DFT results

| compound | symmetry | system | theory | remark | result |
|---|---|---|---|---|---|
| BiF3 | P-3c1 | - | LDA | - | theoretical minimum direct energy gap 5.081 eV |
| L10 CoPt | P4/mmm | Cd substituting for Co, 1 in 16 | HSE | doubtful: the cells may be in different spin or electronic states, so their differences needn't come from the stated change | density of states N(E) averaged over approximately EF ± 0.4 eV 0.367 states/eV per atom; spin polarization near the Fermi level -41.84 %; net spin magnetization integrated over the cell 37.78 μB; maximum local spin moment 2.438 μB |
| trigonal GeInO3 | P-31m | Sn atom occupying a Ge lattice site, on 1 of 6 sublattice sites | GGA-PBEsol | - | ΔE_sub 0.59 eV |
| hexagonal perovskite Ba5O15Ta4 | - | Gd atom occupying a Ba lattice site (site 1 of 3), on 1 of 5 sublattice sites | HLE17 | - | net spin magnetization integrated over the cell 6 μB; maximum local spin moment 6.239 μB |
| tetragonal AgAlMg2S4 | I-42m | - | HSEsol | - | theoretical largest spacing between adjacent energy levels near the Fermi level 3.521 eV; theoretical HOMO-LUMO gap 3.521 eV |
| orthorhombic Cs2LiSb | Cmcm | - | PET-MAD-S 1.6 (machine-learned potential) | - | VRH shear modulus G 5.88 GPa; Hill-averaged Young's modulus 15.11 GPa; highest zone-center phonon frequency of the computed cell 450.7 cm^-1; Voigt-Reuss-Hill Poisson ratio ν_VRH 0.285; polycrystalline longitudinal sound velocity 2.280 km s⁻¹; transverse acoustic velocity vT in polycrystalline form 1.249 km s⁻¹ |
| GaAl3BAs5 | R3m | - | PET-OMAD-S+D3(BJ) (machine-learned potential) | - | cell volume per atom 20.4 Å^3/atom |
| hexagonal O3Ru | P6322 | S atom occupying an O lattice site, on 1 of 18 sublattice sites | OFR2 | doubtful: it includes the strain energy of another functional's geometry | ΔE_sub 0.86 eV |
| hexagonal Cu4Ga6La | P-6m2 | neutral Ga-site vacancy (12-fold site), 33-site supercell | r²SCAN | - | density of states N(E) averaged over approximately EF ± 0.4 eV 0.294 states/eV per atom |
| tetragonal OSc2Y2 | P4/mmm | neutral antisite Sc on the Y sublattice, 30-site supercell | rev-vdW-DF2 | - | density of states N(E) averaged over approximately EF ± 0.4 eV 1.161 states/eV per atom |
| monoclinic Au2NiSn4(001) slab | C2/m | 5.8 Å thick film | PBEsol+DMFT | - | maximum dynamically screened moment of a d shell in the paramagnetic state 0.077 μB; maximum short-time (τ = 0) d-shell moment 0.962 μB; quasiparticle mass renormalisation 1.056 |
| Ca6IrAg5 | Cmmm | - | HSE | - | theoretical electronic band gap 0.00 eV |
| SrAg2GaGe | I4mm | - | r2SCAN+SOC | - | density of states N(E) averaged over approximately EF ± 0.4 eV 0.380 states/eV per atom |
| triclinic Bi2F12Zn | P-1 | freestanding sheet, 1L | HISS+SOC | - | valence band maximum below the vacuum level 12.97 eV |
| monoclinic Fe2Ni5Pt2 | C2/m | - | EAM (force field) | - | VRH shear modulus G 54.15 GPa; Hill-averaged Young's modulus 146.8 GPa; Voigt-Reuss-Hill Poisson ratio ν_VRH 0.356; polycrystalline longitudinal sound velocity 4.371 km s⁻¹; transverse acoustic velocity vT in polycrystalline form 2.067 km s⁻¹; θD from elastic constants 306.1 K |
| double perovskite Ba2O6SbY | - | In atom occupying an Y lattice site, on 1 of 4 sublattice sites | GGA-PBEsol | - | ΔE_sub 5.44 eV |